We ran LDA on Pb4SnSe2Te3 in Imm2 (remark: doubtful: the gap is so narrow that the bands may be inverted) and found that its mean electron effective mass is 0.11 electron masses. When cobalt phosphoselenide (CoPSe) in Pca21 is calculated with r2SCAN, the mean electron effective mass is 1.49 electron masses. When PbBi2Po4 in R-3m is calculated with HSE06 (remark: doubtful: the gap is so narrow that the bands may be inverted), the mean electron effective mass is 0.06 electron masses. When a freestanding sheet of HfSnPtSe6 in R3 (3-layer) is calculated with r²SCAN+D3(BJ), the mean electron effective mass is 1.47 electron masses. When Ba3Sr3S2Te2Se2 in P2/m is calculated with mTASK, the mean electron effective mass is 0.42 electron masses. We ran HSE06 on SrNiH6 in R-3m and found that its mean electron effective mass is 0.41 electron masses. When Li2PbGeSe4 in I-42m is calculated with PBEsol (remark: doubtful), the mean electron effective mass is 0.32 electron masses. We ran LDA on KAuTe2 in P4/mbm and found that its mean electron effective mass is 0.55 electron masses. When a freestanding sheet of AgHS in Aem2 (1-layer) is calculated with r²SCAN+D3(BJ), the mean electron effective mass is 0.43 electron masses. When cubic RbPbBr3 in Pm-3m is calculated with SCAN, the mean electron effective mass is 0.22 electron masses. When CrTe2I in C2/m is calculated with r²SCAN+D3(BJ), the mean electron effective mass is 0.47 electron masses. We ran vdW-DF3-opt1 on BaSrTl4O4 in P2/m and found that its mean electron effective mass is 0.27 electron masses.